Calculated properties

crystal; space group; method; result
Hg4S3Se; P3m1; PBEsol; "elastic constant C44 12.82 GPa; isotropic Poisson ratio (VRH) 0.378; longitudinal wave velocity of the polycrystalline aggregate 3.178 km/s; transverse sound velocity vt of the polycrystalline aggregate 1.410 km/s; θD from elastic constants 159.1 K"
Y2Pt3RhAl2; P3m1, no. 156; PET-OMat-S (machine-learned potential); "elastic constant C44 45.23 GPa; isotropic Poisson ratio (VRH) 0.331; longitudinal wave velocity of the polycrystalline aggregate 4.231 km/s; transverse sound velocity vt of the polycrystalline aggregate 2.127 km/s; θD from elastic constants 267.2 K"
Sr2CaSe3; P-3m1, no. 164; MACE-MPA-0 (machine-learned potential); "elastic constant C44 34.23 GPa; isotropic Poisson ratio (VRH) 0.231; longitudinal wave velocity of the polycrystalline aggregate 4.461 km/s; transverse sound velocity vt of the polycrystalline aggregate 2.640 km/s; θD from elastic constants 281.2 K"
Cd2Hg2SeTe3; P3m1, no. 156; PBEsol; "elastic constant C44 11.21 GPa; isotropic Poisson ratio (VRH) 0.359; longitudinal wave velocity of the polycrystalline aggregate 2.974 km/s; transverse sound velocity vt of the polycrystalline aggregate 1.393 km/s; θD from elastic constants 145.7 K"
PbSi3Ge4; R3m; PET-OMAD-S (machine-learned potential); "elastic constant C44 26.02 GPa; isotropic Poisson ratio (VRH) 0.297; longitudinal wave velocity of the polycrystalline aggregate 4.492 km/s; transverse sound velocity vt of the polycrystalline aggregate 2.414 km/s; θD from elastic constants 280.3 K"
In3Ga2As2Sb3; R3m, no. 160; PBEsol; "elastic constant C44 23.02 GPa; isotropic Poisson ratio (VRH) 0.284; Vickers hardness (empirical model) 3.846 GPa; longitudinal wave velocity of the polycrystalline aggregate 3.883 km/s; transverse sound velocity vt of the polycrystalline aggregate 2.132 km/s; θD from elastic constants 228.7 K"
Nb4GaSiN2; P-6m2, no. 187; PET-OMat-S (machine-learned potential); "elastic constant C44 130.8 GPa; isotropic Poisson ratio (VRH) 0.344; longitudinal wave velocity of the polycrystalline aggregate 5.915 km/s; transverse sound velocity vt of the polycrystalline aggregate 2.887 km/s; θD from elastic constants 399.1 K"
GeBiTe3; R-3, no. 148; PET-OMat-S+D3(BJ) (machine-learned potential); "elastic constant C44 14.48 GPa; isotropic Poisson ratio (VRH) 0.279"
Sn2Sb2STe4; P-3m1; LDA; "elastic constant C44 40.91 GPa; isotropic Poisson ratio (VRH) 0.238"
Ga3Al3P2As4; P3m1, no. 156; PET-MAD-S 1.6 (machine-learned potential); "elastic constant C44 35.20 GPa; isotropic Poisson ratio (VRH) 0.248; Vickers hardness (empirical model) 6.503 GPa; longitudinal wave velocity of the polycrystalline aggregate 5.601 km/s; transverse sound velocity vt of the polycrystalline aggregate 3.244 km/s; θD from elastic constants 382.3 K"
La2CCl2; P-3m1, no. 164; SevenNet-l3i5+D3(BJ) (machine-learned potential); "elastic constant C44 17.98 GPa; isotropic Poisson ratio (VRH) 0.319"
MnCrAl; P4/nmm, no. 129; PET-OMat-S (machine-learned potential); "elastic constant C44 123.3 GPa; isotropic Poisson ratio (VRH) 0.236; longitudinal wave velocity of the polycrystalline aggregate 7.204 km/s; transverse sound velocity vt of the polycrystalline aggregate 4.234 km/s; θD from elastic constants 610.1 K"
Ge4SeTe3; P4/mmm, no. 123; PBEsol; "elastic constant C44 24.89 GPa; isotropic Poisson ratio (VRH) 0.209; longitudinal wave velocity of the polycrystalline aggregate 4.212 km/s; transverse sound velocity vt of the polycrystalline aggregate 2.554 km/s; θD from elastic constants 288.3 K"
Rb2YScS4; P-3m1, no. 164; PET-OMat-S (machine-learned potential); "elastic constant C44 24.55 GPa; isotropic Poisson ratio (VRH) 0.250; longitudinal wave velocity of the polycrystalline aggregate 4.836 km/s; transverse sound velocity vt of the polycrystalline aggregate 2.793 km/s; θD from elastic constants 311.0 K"
La4CuAl; P4/mmm, no. 123; PBEsol; "elastic constant C44 22.01 GPa; isotropic Poisson ratio (VRH) 0.273; longitudinal wave velocity of the polycrystalline aggregate 2.955 km/s; transverse sound velocity vt of the polycrystalline aggregate 1.652 km/s; θD from elastic constants 182.2 K"
KNbS2; P-6m2, no. 187; MACE-MPA-0+D3(BJ) (machine-learned potential); "elastic constant C44 46.03 GPa; isotropic Poisson ratio (VRH) 0.261; longitudinal wave velocity of the polycrystalline aggregate 6.231 km/s; transverse sound velocity vt of the polycrystalline aggregate 3.545 km/s; θD from elastic constants 434.6 K"